First-principles data

In2GaAlSb4 (R3m), (11-20) surface, 11.4 Å film by DFT-PBE -> mean NN distance 2.746 Å, height difference between the highest and lowest nuclei in the film 10.02 Å, shortest interatomic distance 2.665 Å
In2GaAs3 (Cc), (010) surface, 19.0 Å film by DFT-PBEsol -> mean NN distance 2.508 Å, height difference between the highest and lowest nuclei in the film 17.50 Å, shortest interatomic distance 2.419 Å
SrCu2Ge2 (I4/mmm), (100) surface, 8.4 Å film by DFT-PBEsol -> mean NN distance 2.560 Å, height difference between the highest and lowest nuclei in the film 6.726 Å, shortest interatomic distance 2.404 Å
hexagonal InN (11-20) surface, 7.1 Å film by DFT-PBEsol -> mean NN distance 2.094 Å, height difference between the highest and lowest nuclei in the film 5.386 Å, shortest interatomic distance 2.058 Å